First-principles data

Q: What does r2SCAN give for Ag at the Σ7 [1̄11] symmetric tilt boundary with a (321) boundary plane in bcc Mo (Mo substitutional site, 2.3 Å off the boundary plane, 1 solute/0.93 nm²) (remark: this method missed its lab check)?
A: The segregation energy relative to a substitutional site in bulk Mo (negative = favorable segregation) is -0.46 eV.

Q: What does HSE06 give for B on Ga's site next to interstitial N in wurtzite GaN [P63mc] (in its lowest form at each charge) (remark: not checked against measurements)?
A: The change in defect formation energy at -1.5% volumetric strain under hydrostatic deformation, charge state -1, Fermi level at the VBM is -22 meV, the change in defect formation energy at +1.5% volumetric strain under hydrostatic deformation, charge state -1, Fermi level at the VBM is 18 meV, the formation energy at -2% (001) biaxial strain relative to the unstrained crystal, charge state -1, Fermi level at the valence band maximum is 36 meV, the formation energy at +2% (001) biaxial strain relative to the unstrained crystal, charge state -1, Fermi level at the valence band maximum is -250 meV, the E_form(ε = -1%) − E_form(ε = 0), uniaxial σ ∥ [100], q = -1, EF = EV, lowest-energy orientation is -148 meV and the E_form(ε = +1%) − E_form(ε = 0), uniaxial σ ∥ [100], q = -1, EF = EV, lowest-energy orientation is -114 meV.